Simulation summary

Calculations on neutral antisite phosphorus on the arsenic sublattice (site 4 of 5) in monoclinic InAl7PAs7 (Cm, monoclinic) (32-atom supercell) with r2SCAN yield an average displacement of first-nearest-neighbor atoms away from the defect site of -0.051 Å and a largest displacement of a host atom of 0.064 Å.
Calculations on a neutral gallium vacancy in monoclinic BiGaO3 (P2_1/c, monoclinic) (40-atom supercell) with r2SCAN yield an average displacement of first-nearest-neighbor atoms away from the defect site of 0.317 Å and a largest displacement of a host atom of 1.112 Å.
Calculations on a neutral Sc vacancy in ScTiPd2 (P4/mmm) (32-atom cell) with r2SCAN yield an average displacement of first-nearest-neighbor atoms away from the defect site of 0.008 Å and a largest displacement of a host atom of 0.305 Å.
With r2SCAN+D3(BJ), we obtain for a neutral Pd vacancy in Pd2S3 (Pmmn) (30-atom cell) an average displacement of first-nearest-neighbor atoms away from the defect site of 0.060 Å and a largest displacement of a host atom of 0.144 Å.
With r2SCAN, we obtain for neutral antisite magnesium on the palladium sublattice (site 5 of 5) in tetragonal Mg3Pd12Al (P4/mmm, tetragonal) (32-atom supercell) an average displacement of first-nearest-neighbor atoms away from the defect site of 0.021 Å and a largest displacement of a host atom of 0.181 Å.
Calculations on a neutral cadmium vacancy (site 2 of 2) in orthorhombic CdZnS2 (Pmm2, orthorhombic) (24-atom supercell) with r2SCAN yield an average displacement of first-nearest-neighbor atoms away from the defect site of -0.087 Å and a largest displacement of a host atom of 0.138 Å.
With r2SCAN, we obtain for a neutral O vacancy in H6Cu3ZnO6Cl2 (P-3m1) (36-atom cell) an average displacement of first-nearest-neighbor atoms away from the defect site of -1.102 Å and a largest displacement of a host atom of 1.244 Å.
Calculations on neutral antisite magnesium on the mercury sublattice (next to 3 S and 1 Se) in rhombohedral MgHg3S3Se (R3m, rhombohedral) (32-atom supercell) with r2SCAN yield an average displacement of first-nearest-neighbor atoms away from the defect site of -0.083 Å and a largest displacement of a host atom of 0.088 Å.
Calculations on a neutral Ru vacancy (next to 2 Mo, 5 Ru, 2 Ta and 4 W) in Ta2W2MoRu5 (P2/m) (30-atom cell) with r2SCAN yield an average displacement of first-nearest-neighbor atoms away from the defect site of -0.053 Å and a largest displacement of a host atom of 0.140 Å.
Calculations on a neutral tellurium vacancy (7-fold site) in orthorhombic Sc7Ge2Te2 (Imm2, orthorhombic) (33-atom supercell) with r2SCAN yield an average displacement of first-nearest-neighbor atoms away from the defect site of -0.101 Å and a largest displacement of a host atom of 0.165 Å.
Calculations on a neutral selenium vacancy in tetragonal SnGeSe4 (P-42c, tetragonal) (24-atom supercell) with HSE06 yield an average displacement of first-nearest-neighbor atoms away from the defect site of -0.350 Å and a largest displacement of a host atom of 0.572 Å.
With r2SCAN, we obtain for a neutral silver vacancy in orthorhombic Ti2AgAl3 (Amm2, orthorhombic) (36-atom supercell) an average displacement of first-nearest-neighbor atoms away from the defect site of -0.030 Å and a largest displacement of a host atom of 0.118 Å.
Calculations on a neutral tantalum vacancy in tetragonal Ta2Nb2Mn (I4/mmm, tetragonal) (25-atom supercell) with r2SCAN yield an average displacement of first-nearest-neighbor atoms away from the defect site of -0.009 Å and a largest displacement of a host atom of 0.170 Å.
Calculations on a neutral antimony vacancy (site 3 of 4) in triclinic Ga5Al2Sb7 (P1, triclinic) (28-atom supercell) with PBEsol yield an average displacement of first-nearest-neighbor atoms away from the defect site of -0.545 Å and a largest displacement of a host atom of 0.820 Å.
Calculations on a neutral aluminum vacancy (3-fold site) in monoclinic In3Al2N3As2 (Cm, monoclinic) (30-atom supercell) with r2SCAN yield an average displacement of first-nearest-neighbor atoms away from the defect site of 0.525 Å and a largest displacement of a host atom of 0.659 Å.
Calculations on a neutral oxygen vacancy (site 8 of 8) in triclinic CsH5P2O8 (P-1, triclinic) (32-atom supercell) with HSE06 yield an average displacement of first-nearest-neighbor atoms away from the defect site of -0.675 Å and a largest displacement of a host atom of 0.741 Å.